When [TaCl(OH)₄(H₂O)] = [TaOCl(OH)₃(H₂O)]⁻ + H⁺ in aqueous solution is calculated with ωB97M-V/SMD//B3LYP-D4 with 12 explicit outer waters (remark: this method missed its lab check; the method's mean absolute error on like measurements is 1.6 log units), the pKa (25 °C) is 3.5 and the ΔG° of reaction at 25 °C is 20.0 kJ/mol.